First-principles data

| Formula | Case | Method | Remark | Atoms-in-molecules (AIM) charge on C with the core vacancy present and its charge counted [e] | Local spin magnetic moment on C in the core-hole state [Bohr magnetons] | Increase in the adsorbate's Bader electron population with the core hole (an overestimate of the charge transfer) |
|---|---|---|---|---|---|---|
| α-cristobalite SiO2 (101) with silanol number αOH = 4.9 nm⁻² (single silanols) | C atom (in C4H11NSi; bonded to 2 H and Si) of the adsorbed product of the step O-SiMe2(NMe2)* + H → O-SiMe(NMe2)(CH2)* + H2 (earlier: SiMe2(NMe2)2 binds at O-H and loses NMe2 as HNMe2), coverage 0.61 per nm² | r2SCAN on r2SCAN+rVV10 geometries | the product may have lower forms; less sure, as electrons probably drifted into a level that the hole pulls down | -1.17 | 0.51 | 0.16 |